First-principles data

initially bare 4H-SiC(11-20) after adsorption of 11.2 HF per nm², removal of one surface atom as CF4(g), A = 1.07 nm² per surface cell by HSE06//r2SCAN+rVV10 (remark: not checked against measurements; a rebuilt layer, which a real surface needn't reach; an upper bound) => removal energy (at the easiest site found, with any ligands taken from the surface) 9.87 eV
F-adsorbed HfN(100) (θ = 29.4 F/nm², initially adsorbate-free surface), removal of one surface atom as HfF4(g), A = 0.81 nm² per surface cell by rev-vdW-DF2//r2SCAN+rVV10 (remark: not checked against measurements; a rebuilt layer, which a real surface needn't reach; an upper bound; the slab may be too thin) => removal energy (at the easiest site found, with any ligands taken from the surface) 2.36 eV